Computed values

formula	symmetry	system	theory	remark	ionization energy [eV]	measured
AlTaO4 (aluminium tantalate)	C2/m	(001) slab, 18.4 Å thick film	GGA-PBEsol	-	6.9	-
WSSe	P-3m1	isolated sheet, N = 4 layers	HSEsol	-	5.6	-
SiO2 (silicon dioxide)	-	slab cut parallel to the (001) plane, ca. 9 Å thick	r²SCAN	-	8.2	-
Cs2S3	Cmc21	(100) surface, 7.6 Å film	HSE06@PBE	-	4.8	-
CdGeI4	Pm	isolated sheet, N = 2 layers	HSE06@PBE	doubtful: the step to a band edge, which was taken from another method's bands, may not hold here	6.3	-
AlBAs2	R3m	(11-20) surface, 16.4 Å film	LDA	-	4.8	-
wurtzite gallium(III) phosphide(10-10) surface	-	10.0 Å thick film	GGA-PBEsol	-	5.2	GaP (F-43m): ionisation energy = 6.01 eV
CdHg2S3(11-20) surface	P3m1	8.3 Å thick film	GGA-PBE	-	5.7	-
InGaPSb(11-20) surface	P3m1	6.3 Å thick film	r²SCAN	-	5.3	-
zinc-blende TlBi(110) surface	-	5.0 Å thick film	GGA-PBE	-	4.3	-
1T-hafnium diselenide	P-3m1	isolated sheet, N = 2 layers	HSE06@PBE	-	5.9	-
Sn3ZnO4	Pmm2	isolated sheet, N = 2 layers	PBE0@PBE	doubtful	4.8	-
ordered Sc2Se0.5S2.5	-	isolated sheet	GGA-PBE	doubtful	6.5	-
InBr3	C2/m	sheet, 2 layers	LAK	-	7.7	-
MgHgSeTe(11-20) surface	R3m	4.4 Å thick film	GGA-PBE	-	5.6	-
beta-Si3N4	P63/m	(0001) surface, 4.4 Å film	GGA-PBE	-	5.9	-